* BeGeAs2 (space group Pna21): r2SCAN+rVV10 shear modulus 58 GPa, Young's modulus 140 GPa
* YPd5In (space group Cmmm), (010) slab: r²SCAN work function 4.35 eV